Computed values

Ni3Al8 (C2/m), Au substituting for Ni (next to 12 Al), 1 in 9 by PBEsol => mean density of states in a window of roughly ±0.4 eV centred on E<sub>F</sub> 0.476 states/eV per atom
La4InSnGe4 (P4/m) by WC => mean density of states in a window of roughly ±0.4 eV centred on E<sub>F</sub> 0.473 states/eV per atom